DFT results

a-InGaZnO₄, Zn atom (bonded to 4 O at 1.93 to 2.05 Å), defect-free, quenched sample 7
functional: LAK on r²SCAN geometries
remark: such values missed their lab check; a learned potential made the glass
⁶⁷Zn quadrupole coupling constant (C_Q): 29.0 MHz

amorphous gallium zinc oxide with an atomic Ga:Zn ratio of 1:5, Zn atom (bonded to 4 O; 3.36 Å from the defect) at interstitial H (charge -1; as a hydroxyl; nearest metals Zn at 2.3 Å, Zn at 2.4 Å, Ga at 2.5 Å, Zn at 2.5 Å and Zn at 2.6 Å)
functional: DFT-r2SCAN
remark: such values missed their lab check; a learned potential made the glass; it may ionize in a larger cell; metals trap two of the electrons, and in HSE06 such forms are almost never as stable as charge +1; includes a lasting rearrangement of the glass
⁶⁷Zn quadrupole coupling constant (C_Q): 31.3 MHz
ηQ: 0.11

amorphous In-Ga-Zn oxide (In:Ga:Zn = 1:1:2), Zn atom (neighbours O at 1.93, 1.96, 2.00 and 2.02 Å; nearest metal Zn at 2.92 Å; 3.73 Å from the defect) at interstitial H (charge +1; as a hydroxyl; nearest metals Zn at 2.2 Å, Zn at 2.4 Å, Zn at 2.5 Å, Ga at 2.5 Å and In at 2.7 Å)
functional: LAK on r²SCAN geometries
remark: such values missed their lab check; a learned potential made the glass
⁶⁷Zn quadrupole coupling constant (C_Q): -19.5 MHz
ηQ: 0.89

amorphous In-Ga-Zn-O (In:Ga:Zn = 1:1:4), Zn atom (bonded to 4 O at 1.91 to 2.03 Å), defect-free, quenched sample 3
functional: LAK on r²SCAN geometries
remark: such values missed their lab check; a learned potential made the glass
⁶⁷Zn quadrupole coupling constant (C_Q): -21.5 MHz

amorphous indium zinc oxide with an atomic In:Zn ratio of 1:3, Zn atom (bonded to 4 O at 2.00 to 2.11 Å), defect-free, quenched sample 4
functional: DFT-r2SCAN
remark: such values missed their lab check; a learned potential made the glass
⁶⁷Zn quadrupole coupling constant (C_Q): -17.7 MHz
ηQ: 0.49